Calculated properties

trigonal CsPbInCl6 (P312) was studied in GGA-PBEsol, where its one-third of the trace of the high-frequency dielectric tensor equals 2.899 and its long-wavelength refractive index n∞ averaged over polarisation directions equals 1.703.
orthorhombic B7N4P3 (Imm2) was studied in r²SCAN+D3(BJ) (remark: doubtful), where its one-third of the trace of the high-frequency dielectric tensor equals 7.273 and its long-wavelength refractive index n∞ averaged over polarisation directions equals 2.697.
Within r²SCAN+D3(BJ), monoclinic Na2YScSe4 (P2/m) is found to have a one-third of the trace of the high-frequency dielectric tensor of 5.889 and a long-wavelength refractive index n∞ averaged over polarisation directions of 2.427.
SrSnO2 (Pmmn) was studied in GGA-PBEsol (remark: doubtful), where its one-third of the trace of the high-frequency dielectric tensor equals 5.806 and its long-wavelength refractive index n∞ averaged over polarisation directions equals 2.409.
orthorhombic KAg3ZrSe2S2 (Cmm2) was studied in GGA-PBEsol, where its one-third of the trace of the high-frequency dielectric tensor equals 5.604 and its long-wavelength refractive index n∞ averaged over polarisation directions equals 2.367.
Within AK13, monoclinic Mg2SnGe2O8 (C2/m) is found to have a one-third of the trace of the high-frequency dielectric tensor of 3.100 and a long-wavelength refractive index n∞ averaged over polarisation directions of 1.761.
Within GGA-PBEsol, rhombohedral Bi2PbSnO6 (R3) is found to have a one-third of the trace of the high-frequency dielectric tensor of 6.807, a long-wavelength refractive index n∞ averaged over polarisation directions of 2.609 and an extraordinary minus ordinary refractive index of -0.110.
orthorhombic Ca3S5O (Imm2) was studied in GGA-PBEsol (remark: doubtful), where its one-third of the trace of the high-frequency dielectric tensor equals 5.366 and its long-wavelength refractive index n∞ averaged over polarisation directions equals 2.316.
Within GGA-PBEsol, K5AuO2Te (P4/mmm) is found to have a one-third of the trace of the high-frequency dielectric tensor of 3.400 and a long-wavelength refractive index n∞ averaged over polarisation directions of 1.844.
Within EV93, tetragonal Sr2AlBiO6 (I4/m) (remark: doubtful) is found to have a one-third of the trace of the high-frequency dielectric tensor of 4.541 and a long-wavelength refractive index n∞ averaged over polarisation directions of 2.131.
Within r²SCAN+D3(BJ)-ATM, Mg3CdZn4O8 (C2) is found to have a one-third of the trace of the high-frequency dielectric tensor of 3.593 and a long-wavelength refractive index n∞ averaged over polarisation directions of 1.895.
Within GGA-PBEsol, monoclinic RbNaCuP (P2_1/m) (remark: doubtful) is found to have a one-third of the trace of the high-frequency dielectric tensor of 7.920 and a long-wavelength refractive index n∞ averaged over polarisation directions of 2.814.
Within GGA-PBEsol, monoclinic ZnCd5Se3S3 (Pm) (remark: doubtful) is found to have a one-third of the trace of the high-frequency dielectric tensor of 7.660 and a long-wavelength refractive index n∞ averaged over polarisation directions of 2.768.
cubic potassium fluorosilicate (Fm-3m) was studied in GGA-PBEsol, where its one-third of the trace of the high-frequency dielectric tensor equals 1.917, its long-wavelength refractive index n∞ averaged over polarisation directions equals 1.385 and its extraordinary minus ordinary refractive index equals 0.000. In the lab, it shows a refractive index of 1.34 (hieratite, at 589 nm).
monoclinic ZnN6 (C2) was studied in DFT-LDA, where its one-third of the trace of the high-frequency dielectric tensor equals 2.895 and its long-wavelength refractive index n∞ averaged over polarisation directions equals 1.702.
cubic Sn6SiO8 (F-43m) was studied in GGA-PBEsol, where its one-third of the trace of the high-frequency dielectric tensor equals 5.743, its long-wavelength refractive index n∞ averaged over polarisation directions equals 2.397 and its extraordinary minus ordinary refractive index equals 0.000.
In2AlGaSe3Te (Pm) was studied in AK13, where its one-third of the trace of the high-frequency dielectric tensor equals 6.174 and its long-wavelength refractive index n∞ averaged over polarisation directions equals 2.485.
trigonal AlIn2B3P3Sb3 (P31m) was studied in GGA-PBEsol (remark: doubtful), where its one-third of the trace of the high-frequency dielectric tensor equals 11.87 and its long-wavelength refractive index n∞ averaged over polarisation directions equals 3.446.
NaLi3S4 (C222) was studied in GGA-PBEsol, where its one-third of the trace of the high-frequency dielectric tensor equals 3.845 and its long-wavelength refractive index n∞ averaged over polarisation directions equals 1.961.
Within GGA-PBEsol, orthorhombic Ti5Pt5Ge2Si3 (Imm2) (remark: doubtful) is found to have a one-third of the trace of the high-frequency dielectric tensor of 18.43 and a long-wavelength refractive index n∞ averaged over polarisation directions of 4.293.
Within N12, monoclinic Au2AsPO8 (C2) (remark: doubtful: it relaxed to a cell whose proportions differ from the given one's by over 8%) is found to have a one-third of the trace of the high-frequency dielectric tensor of 3.995 and a long-wavelength refractive index n∞ averaged over polarisation directions of 1.999.
orthorhombic HBiSe2O6 (Cmc2_1) was studied in HLE16, where its one-third of the trace of the high-frequency dielectric tensor equals 3.130 and its long-wavelength refractive index n∞ averaged over polarisation directions equals 1.769.
Within GGA-PBEsol, orthorhombic Lu2Cu2SrPbSe6 (Amm2) (remark: doubtful) is found to have a one-third of the trace of the high-frequency dielectric tensor of 10.22 and a long-wavelength refractive index n∞ averaged over polarisation directions of 3.196.
Within GAM, monoclinic InGaSe3 (P2_1/m) (remark: doubtful) is found to have a one-third of the trace of the high-frequency dielectric tensor of 8.739 and a long-wavelength refractive index n∞ averaged over polarisation directions of 2.956.